DFT results

[r²SCAN+rVV10] rhombohedral InYBa₃S₆ (R3̄c, #167), at 300 K: lattice thermal conductivity = 2.0 W/(m·K), isotopically pure lattice thermal conductivity = 2.0 W/(m·K), κph with boundary scattering for 100 nm grains = 1.4 W/(m·K), lattice thermal diffusivity αL = 1.4 mm²/s, ρc_v = 1.47 MJ/(m³ K), Cv-weighted anharmonic phonon linewidth as % of frequency = 2.7
[r²SCAN+U] monoclinic V₃MnO₈ (Cm, #8), at 300 K: κ_lat (a axis) = 4.4 W/(m·K), κL along b = 5.8 W/(m·K), κ_lat (c axis) = 3.4 W/(m·K)
[r²SCAN] lithiowodginite (Ta₃LiO₈), at 300 K: κ_lat (a axis) = 2.9 W/(m·K), κL along b = 2.9 W/(m·K), κ_lat (c axis) = 4.3 W/(m·K)
[r²SCAN] BaSrGa4O8 (Imm2), at 600 K: lattice thermal conductivity = 1.3 W/(m·K), isotopically pure lattice thermal conductivity = 1.3 W/(m·K), κph with boundary scattering for 100 nm grains = 1.2 W/(m·K), lattice thermal diffusivity αL = 0.51 mm²/s, ρc_v = 2.62 MJ/(m³ K), Cv-weighted anharmonic phonon linewidth as % of frequency = 6.7
[r²SCAN+U] tetragonal Cr₂MnF₈ (I4̄2m, #121), at 300 K: κ_lat (a axis) = 6.0 W/(m·K), κL along b = 6.0 W/(m·K), κ_lat (c axis) = 2.8 W/(m·K)
[r²SCAN] YbBO3 (R-3c), at 600 K: κ_lat (a axis) = 2.7 W/(m·K), κL along b = 2.7 W/(m·K), κ_lat (c axis) = 3.5 W/(m·K)
[r²SCAN+U] MnIn2O4 (Fd-3m), at 600 K: lattice thermal conductivity = 8.8 W/(m·K), isotopically pure lattice thermal conductivity = 8.8 W/(m·K), κph with boundary scattering for 100 nm grains = 4.8 W/(m·K), lattice thermal diffusivity αL = 3.0 mm²/s, ρc_v = 2.95 MJ/(m³ K), Cv-weighted anharmonic phonon linewidth as % of frequency = 3.2
[r²SCAN+U] CuFeAlO4 (P4122), at 300 K: lattice thermal conductivity = 3.8 W/(m·K), isotopically pure lattice thermal conductivity = 3.9 W/(m·K), κph with boundary scattering for 100 nm grains = 2.7 W/(m·K), lattice thermal diffusivity αL = 1.2 mm²/s, ρc_v = 3.12 MJ/(m³ K), Cv-weighted anharmonic phonon linewidth as % of frequency = 3.3
[r²SCAN] orthorhombic WCa₂SrN₄ (Pmn2₁, #31), at 300 K: κ_lat (a axis) = 7.8 W/(m·K), κL along b = 4.8 W/(m·K), κ_lat (c axis) = 7.9 W/(m·K)
[r²SCAN+rVV10] BiCrSe3 (P21/m), at 300 K: lattice thermal conductivity = 4.5 W/(m·K), isotopically pure lattice thermal conductivity = 4.6 W/(m·K), κph with boundary scattering for 100 nm grains = 2.4 W/(m·K), lattice thermal diffusivity αL = 2.9 mm²/s, ρc_v = 1.58 MJ/(m³ K), Cv-weighted anharmonic phonon linewidth as % of frequency = 1.1
[r²SCAN+rVV10] orthorhombic SnGeSe₂ (Pmn2₁, #31), at 300 K: κ_lat (a axis) = 4.3 W/(m·K), κL along b = 0.79 W/(m·K), κ_lat (c axis) = 1.9 W/(m·K)
[r²SCAN+rVV10] tetragonal AlGaBiSe₄ (P4/nnc, #126), at 600 K: lattice thermal conductivity = 1.6 W/(m·K), isotopically pure lattice thermal conductivity = 1.6 W/(m·K), κph with boundary scattering for 100 nm grains = 1.1 W/(m·K), lattice thermal diffusivity αL = 1.0 mm²/s, ρc_v = 1.51 MJ/(m³ K), Cv-weighted anharmonic phonon linewidth as % of frequency = 2.7
[r²SCAN+rVV10] Cu3(TeO3)2Br2 (C2/m), at 300 K: lattice thermal conductivity = 1.9 W/(m·K), isotopically pure lattice thermal conductivity = 1.9 W/(m·K), κph with boundary scattering for 100 nm grains = 1.5 W/(m·K), lattice thermal diffusivity αL = 0.98 mm²/s, ρc_v = 1.96 MJ/(m³ K), Cv-weighted anharmonic phonon linewidth as % of frequency = 4.7
[r²SCAN+U+rVV10] MgNi3F8 (R-3m), at 600 K: κ_lat (a axis) = 8.2 W/(m·K), κL along b = 8.2 W/(m·K), κ_lat (c axis) = 1.8 W/(m·K)
[r²SCAN] monoclinic W₂HoKO₈, at 300 K: lattice thermal conductivity = 2.6 W/(m·K), isotopically pure lattice thermal conductivity = 2.6 W/(m·K), κph with boundary scattering for 100 nm grains = 2.1 W/(m·K), lattice thermal diffusivity αL = 1.1 mm²/s, ρc_v = 2.40 MJ/(m³ K), Cv-weighted anharmonic phonon linewidth as % of frequency = 2.0
[r²SCAN] monoclinic Cr₅NiS₈ (P2/m, #10), at 600 K (remark: metallic, and in good metals electrons carry most of the heat; the lattice part leaves out scattering by electrons, so may be too high): κ_lat (a axis) = 2.6 W/(m·K), κL along b = 3.2 W/(m·K), κ_lat (c axis) = 1.9 W/(m·K)